DFT results

ωB97M-V/C-PCM//B3LYP-D4 gives aqueous F⁻/NH$_4$⁺ cleavage of the Ge–Ge bond in GeH$_2$(OH)–GeH$_3$, a cluster model for germanium (3 further explicit waters, etchant at 1 mol/L, its parts already together, associative path) (remark: this method missed its lab check; the change with temperature is unreliable; ωB97M-V's barriers for Ge and SiGe are far above those from measured etch rates) a base-10 logarithm of the per-bond Eyring rate in s⁻¹ at 80 °C and a pre-associated etchant concentration of 1 mol L⁻¹ of -6.2.
B3LYP-D4/C-PCM with no outer waters predicts that [TiO(H$_3$SiO$_4$)$_2$(OH)$_2$]²⁻(aq) (distorted square pyramidal, singlet, ligand bound by 2 O, protonated at O ×6; ligand, in any protonation state: silicate) has a minimum Ti–O_ligand bond length of 2.010 angstrom, a longest Ti–O_L bond length of 2.035 angstrom, a Ti–O$_{oxo}$ distance of 1.688 angstrom, a d$_{min}$(Ti–OH) of 1.945 angstrom and a longest Ti–OH bond length of 1.998 angstrom.
r2SCAN+rVV10 predicts that the reaction Ge-Se + H2O → Ge-OH + H-Se of one molecule with one Ge-Se bond in amorphous GeSe2 (at one 2.39 Å bond picked as typical, with the attacked Ge bonded to 4 Se, and the leaving Se to 2 Ge at an angle of 78° to the bond, at the transition state) (remark: a learned potential made the glass; the highest of 2 saddles) has a Bader charge on the attacked Ge atom of 1.16 e, a Bader effective charge of the departing Se atom of -0.65 e, a Bader charge of the oxygen from the molecule of -1.28 e and a Bader charge q(H) of the transferred atom of 0.59 e.
RPBE on rescaled r2SCAN geometries predicts that a freestanding 3.03 nm thick membrane with (10$\bar{1}$0) surface orientation, made of tungsten monocarbide (space group P$\bar{6}$m2) (24 atomic layers, unlike faces with the top one C-terminated, 300 K, current along [1-210]) (remark: not checked against measurements; functionals differ widely on its moments) has a width-normalized ballistic conductance at ΔE$_F$ = -0.2 eV of 21.4 G₀/nm, a width-normalized ballistic conductance at ΔE$_F$ = -0.1 eV of 19.4 G₀/nm, a width-normalized ballistic conductance at ΔE$_F$ = +0.1 eV of 15.3 G₀/nm and a width-normalized ballistic conductance at ΔE$_F$ = +0.2 eV of 13.2 G₀/nm.
HSE06 gives Sr-doped t-Hf$_{0.5}$Zr$_{0.5}$O$_2$ (P42/nmc) with 3.12% cation substitution, 1.56% charge-compensating and 1.56% uncompensated O vacancies per O site (stress-free, one quasi-random Zr16Hf15SrO62 cell) (remark: the same calculation in r2SCAN+rVV10 missed its lab check; the tetragonal cell is distorted, and is tetragonal only on average; linear only in small fields) a mean static dielectric constant at fixed strain of 35.2, a smallest principal component of the clamped static dielectric tensor of 23.0, a middle principal static relative permittivity at fixed strain of 34.4 and a highest principal static k value at fixed strain of 48.1.
rev-vdW-DF2 gives the reaction Ta(N(CH3)2)4(NH)* + H* → Ta(N(CH3)2)3(NH)* + HN(CH3)2* on N-terminated ε-TaN(10-11) (remark: this method missed its lab check) a barrier height from the separately adsorbed reactants of 2.22 eV.
r2SCAN+rVV10 gives the ligand transfer O* + Htfac → O-H* + tfac* (tfac = trifluoroacetylacetonate), which hands tfac to a top Ga atom (originally bonded to 3 O) on clean β-Ga$_2$O$_3$(010) (1.37 nm² cell) (remark: not checked against measurements; the surface is metastable, as it has a lower form) a reactant adsorption energy before reaction (negative means binding) of -1.80 eV, an energy of reaction, separated reactants to product of -3.16 eV and an E$_{product}$ − E$_{reactants}$, with the surface in its lowest-energy form found of -3.62 eV.
rev-vdW-DF2 predicts that an ordered monolayer of the carboxylic acid C7H6O2 (R-COOH → RCOO* + ½ H2, R = phenyl) on bare Al(111) (3.63 molecules per nm², 1 per cell) has a mean number of surface anchoring bonds of 2 per molecule and a mean molecule–substrate oxygen–aluminum bond distance of 1.90 angstrom.
LDA predicts that a superlattice of alternating (100) layers of anatase TiO$_2$ and ZrO$_2$ (2 and 2 cation planes in turn, stress-free, space group Pc, the ideal anatase cell's axes) (remark: the same calculation in PBEsol on the r2SCAN+rVV10 structure missed its lab check; its symmetry isn't settled) has a high-frequency dielectric constant along a of 5.64, a clamped-ion permittivity along the b axis of 5.46 and a high-frequency dielectric constant along c of 5.21.
harmonic transition-state theory on r2SCAN+rVV10//rev-vdW-DF2 predicts that HCOOH* dissociating to CHOH* + O* on Ru(10$\bar{1}$5) at 2.4 Me-amd/nm² (1.69 nm² cell, Me-amd: N,N'-dimethylacetamidinate) (remark: the same calculation in rev-vdW-DF2 missed its lab check on clean surfaces' barriers) has a decadic logarithm of the forward rate coefficient in s⁻¹ at 200 °C of 7.0, a decadic logarithm of the forward rate coefficient in s⁻¹ at 300 °C of 7.9, a decadic logarithm of the forward rate coefficient in s⁻¹ at 400 °C of 8.6 and a log10 of the reverse rate constant in s⁻¹ at 300 °C, per site at unit coverages of -0.7.
HSE06 predicts that a N interstitial complexed with substitutional Ge on the Al site (N$_\text{i}$–Ge$_\text{Al}$) in wurtzite aluminium nitride (space group P6$_3$mc) (charge -1, spin 1/2, about Cs symmetry, nucleus: Al with 4 N at 1.87 to 1.89 Å, 4.94 Å from the atom with the most spin, mean of 2 alike) (remark: this charge is never the stable one) has a ²⁷Al quadrupolar coupling constant of 2.20 MHz, a η$_{EFG}$ of 0.39, a net unpaired spin inside the atomic Voronoi polyhedron of 0.004 electrons, a l = 0 projected spin population in the atom's PAW sphere of 0.002 electrons and an atomic p spin population ρ$_p$ (PAW sphere) of 0.002 electrons.
HISS predicts that an undercoordinated Si atom with three O neighbours near the interface in model 3 of SiO$_2$ on Si(001) (3.6 Å into the amorphous SiO2 from interface 2, total charge 0, reaction: Si• + H2S → Si-SH + H) (remark: one path at one site in one model; not checked against measurements) has a forward activation energy of 0.21 eV, a back-reaction barrier, E$_b$,rev of 0.20 eV and a reaction energy of 0.01 eV.
PBEsol gives perovskite BaTiO3 with 1 Y for Ti and 1 F for O in 8 formula units (lowest arrangement found, stress-free, space group P1, pseudocubic axes a ≤ b ≤ c) (remark: not checked against measurements; the cell is polar, so this may be a frozen ferroelectric's response; includes local shifts around the defects) a formal-charge ionic polarization of 22.4 μC cm⁻².
RPBE on r2SCAN geometries predicts that Rh migration by the vacancy mechanism in Ti2N (space group P42/mnm) (on Ti's site, paired with a vacancy of Ti) (remark: not checked against measurements; activation energies built on it missed their lab check) has an E$_m$ (3D) of 2.16 eV and an E$_{saddle}$,max (solute hops) − E$_{min}$ (solute–vacancy pair) of 1.89 eV.
r2SCAN-D4/SMD//B3LYP-D4 gives the aqueous oxidation of the Si-As bond of SiH2(OH)-AsH2 (a cluster model of arsenic-doped silicon) by H2O2 with HF (3 further explicit waters, etchant at 1 mol/L, its parts already together, multistep oxidation) (remark: this method missed its lab check; the change with temperature is unreliable) a base-10 logarithm of the per-bond Eyring rate in s⁻¹ at 80 °C and a pre-associated etchant concentration of 1 mol L⁻¹ of 4.3.
r2SCAN+rVV10//rev-vdW-DF2 gives an adlayer of atomic P on Al/Cu-terminated η2-CuAl(001) (axes b < c < a) (1.23 nm² cell) (remark: not checked against measurements; the surface itself rearranges) an adlayer formation energy per adsorbate at 6.5/nm², with gaseous PH$_3$ and H$_2$ as reference states of -0.89 eV.